Calculated properties

CuSi (Immm, No. 71) | r2SCAN | elastic constant (C44): 37.3 GPa | elastic constant (C55): 53.2 GPa | elastic constant (C66): 74.4 GPa
Sc₃SnS₆ (R-3, No. 148) | r2SCAN | elastic constant (C11): 107 GPa | elastic constant (C12): 41.6 GPa | elastic constant (C13): 58.7 GPa | elastic constant (C33): 126 GPa | elastic constant (C44): 29.2 GPa | elastic constant (C14): -3.7 GPa
PdCuAl (Cmcm, No. 63) | r2SCAN | elastic constant (C11): 188 GPa | elastic constant (C12): 137 GPa | elastic constant (C13): 165 GPa | elastic constant (C22): 245 GPa | elastic constant (C23): 104 GPa | elastic constant (C33): 240 GPa
Y₂Ru₂Ge₂C (C2/m, No. 12) | r2SCAN | elastic constant (C11): 235 GPa | elastic constant (C12): 84.8 GPa | elastic constant (C13): 56.4 GPa | elastic constant (C22): 222 GPa | elastic constant (C23): 107 GPa | elastic constant (C33): 195 GPa
SrNiGeN (P4/nmm) | r2SCAN | elastic constant (C11): 153 GPa | elastic constant (C12): 75.0 GPa | elastic constant (C13): 71.2 GPa | elastic constant (C33): 199 GPa | elastic constant (C44): 41.7 GPa | elastic constant (C66): 67.9 GPa
Mg₆Pd (Cmcm, No. 63) | r2SCAN | elastic constant (C11): 93.6 GPa | elastic constant (C12): 28.4 GPa | elastic constant (C13): 33.2 GPa | elastic constant (C22): 81.8 GPa | elastic constant (C23): 40.8 GPa | elastic constant (C33): 78.4 GPa
CaPO₃F·2H₂O (P-1, No. 2) | r2SCAN+rVV10 | elastic constant (C24): 1.5 GPa | elastic constant (C25): 3.9 GPa | elastic constant (C26): 13.1 GPa | elastic constant (C34): -3.9 GPa | elastic constant (C35): 1.6 GPa | elastic constant (C36): -2.1 GPa
Co₄PtGa₅ (P4/mmm, No. 123) | r2SCAN | elastic constant (C11): 230 GPa | elastic constant (C12): 166 GPa | elastic constant (C13): 155 GPa | elastic constant (C33): 271 GPa | elastic constant (C44): 93.0 GPa | elastic constant (C66): 102 GPa
Na₁₀Co₄O₉ (P-1, No. 2) | r2SCAN+U | elastic constant (C11): 91.8 GPa | elastic constant (C12): 39.2 GPa | elastic constant (C13): 44.8 GPa | elastic constant (C22): 98.3 GPa | elastic constant (C23): 35.3 GPa | elastic constant (C33): 82.4 GPa
SbO(SO4) (P-1) | r2SCAN | elastic constant (C11): 90.8 GPa | elastic constant (C12): 39.2 GPa | elastic constant (C13): 43.0 GPa | elastic constant (C22): 69.5 GPa | elastic constant (C23): 48.0 GPa | elastic constant (C33): 150 GPa
Hf₄C₃N (Pm-3m, No. 221) | r2SCAN | elastic constant (C11): 548 GPa | elastic constant (C12): 111 GPa | elastic constant (C44): 200 GPa
AgCoIrO₆ (P-31c, No. 163) | r2SCAN+U | elastic constant (C11): 259 GPa | elastic constant (C12): 134 GPa | elastic constant (C13): 63.2 GPa | elastic constant (C33): 114 GPa | elastic constant (C44): 22.3 GPa | elastic constant (C15): -17.9 GPa
Ce(H2PO2)3·H2O (P-1) | r2SCAN+rVV10 | elastic constant (C44): 8.5 GPa | elastic constant (C55): 6.1 GPa | elastic constant (C66): 9.8 GPa | elastic constant (C14): 0.5 GPa | elastic constant (C15): -2.2 GPa | elastic constant (C16): -0.8 GPa
ordered Ba₁.₅Ca₀.₅Pt (C2/m, No. 12) | r2SCAN+rVV10 | elastic constant (C46): 3.1 GPa
Bi₂O(SO₄)₂ (P-1, No. 2) | r2SCAN | elastic constant (C24): -1.5 GPa | elastic constant (C25): -1.7 GPa | elastic constant (C26): -4.4 GPa | elastic constant (C34): -4.3 GPa | elastic constant (C35): -2.8 GPa | elastic constant (C36): -3.3 GPa
LaCu₃Ni₄O₁₂ (Im-3, No. 204) | r2SCAN+U | elastic constant (C11): 330 GPa | elastic constant (C12): 132 GPa | elastic constant (C44): 89.6 GPa
Hf6RhAs2 (P-62m) | r2SCAN | elastic constant (C11): 247 GPa | elastic constant (C12): 102 GPa | elastic constant (C13): 96.5 GPa | elastic constant (C33): 229 GPa | elastic constant (C44): 99.6 GPa
C₆H₅Cl₃Se (P-1, No. 2) | r2SCAN+rVV10 | elastic constant (C44): 8.7 GPa | elastic constant (C55): 3.9 GPa | elastic constant (C66): 8.3 GPa | elastic constant (C14): 0.1 GPa | elastic constant (C15): -0.7 GPa | elastic constant (C16): 0.5 GPa
SrMg3Ga2 (C2/m) | r2SCAN | elastic constant (C46): -0.2 GPa
La₃GeSb (Cmcm, No. 63) | r2SCAN+rVV10 | elastic constant (C44): 25.5 GPa | elastic constant (C55): 32.9 GPa | elastic constant (C66): 38.6 GPa
RbTiI3 (P1) | r2SCAN+U+rVV10 | elastic constant (C24): 0.1 GPa | elastic constant (C25): 0.1 GPa | elastic constant (C26): 0.0 GPa | elastic constant (C34): -0.2 GPa | elastic constant (C35): 0.0 GPa | elastic constant (C36): -0.1 GPa
CaMoON2 (P1) | r2SCAN | elastic constant (C11): 282 GPa | elastic constant (C12): 105 GPa | elastic constant (C13): 74.9 GPa | elastic constant (C22): 250 GPa | elastic constant (C23): 65.3 GPa | elastic constant (C33): 204 GPa
Ta₃Mn₂Fe (P4/mmm, No. 123) | r2SCAN | elastic constant (C11): 441 GPa | elastic constant (C12): 135 GPa | elastic constant (C13): 154 GPa | elastic constant (C33): 404 GPa | elastic constant (C44): 93.5 GPa | elastic constant (C66): 87.0 GPa
InAl2CrSe6 (C2/c) | r2SCAN | elastic constant (C46): 9.3 GPa
MnRh₄Zn₅ (C2/m, No. 12) | r2SCAN | elastic constant (C46): -17.2 GPa
C12H10Cl2HgN4O2 (P2/c) | r2SCAN+rVV10 | elastic constant (C46): 1.9 GPa
KSb₂O₄(PO₄) (C2/c, No. 15) | r2SCAN | elastic constant (C11): 116 GPa | elastic constant (C12): 48.4 GPa | elastic constant (C13): 42.8 GPa | elastic constant (C22): 202 GPa | elastic constant (C23): 62.1 GPa | elastic constant (C33): 181 GPa
Rb2CeAg2Se4 (C2/m) | r2SCAN+rVV10 | elastic constant (C11): 69.0 GPa | elastic constant (C12): 18.9 GPa | elastic constant (C13): 22.6 GPa | elastic constant (C22): 69.7 GPa | elastic constant (C23): 22.2 GPa | elastic constant (C33): 52.7 GPa
Ca₂Pt₆Si (C2/m, No. 12) | r2SCAN | elastic constant (C11): 270 GPa | elastic constant (C12): 107 GPa | elastic constant (C13): 113 GPa | elastic constant (C22): 271 GPa | elastic constant (C23): 117 GPa | elastic constant (C33): 220 GPa
Y6Si2SeS3 (C2/m) | r2SCAN | elastic constant (C44): 78.5 GPa | elastic constant (C55): 46.7 GPa | elastic constant (C66): 45.1 GPa | elastic constant (C15): 16.2 GPa | elastic constant (C25): -8.3 GPa | elastic constant (C35): -6.3 GPa
La₃Al₅S₁₂ (Ia-3d, No. 230) | r2SCAN | elastic constant (C11): 124 GPa | elastic constant (C12): 57.6 GPa | elastic constant (C44): 41.6 GPa
V₂O₃F₃ (P1, No. 1) | r2SCAN+U | elastic constant (C45): -0.8 GPa | elastic constant (C46): -1.3 GPa | elastic constant (C56): -19.3 GPa